Formula	Case	Method	Remark	A_iso(¹¹⁵In) [MHz]	¹¹⁵In hyperfine coupling tensor principal component (smallest in magnitude) [MHz]	Principal hyperfine parameter Aii of ¹¹⁵In (second largest in magnitude) [MHz]	Largest-magnitude principal value of the ¹¹⁵In hyperfine tensor [MHz]
a-InGaZnO4	In atom (neighbours O at 2.10, 2.12, 2.15, 2.23 and 2.36 Å; nearest metal Ga at 3.05 Å; 2.17 Å from the defect) with the most spin in its sphere at an O vacancy (charge +1; the missing O was bonded to 3 In and 1 Ga; nearest metals In at 2.1 Å, In at 2.2 Å, In at 2.3 Å, Ga at 2.3 Å and Ga at 3.3 Å)	r²SCAN	not checked against measurements; a learned potential made the glass; it may ionize in a larger cell; this method's Ga and In couplings were 30 to 70% too small in two measured radicals; the isotropic part lacks core polarization; this form is never the stable one in HSE06	1810	1764	1766	1900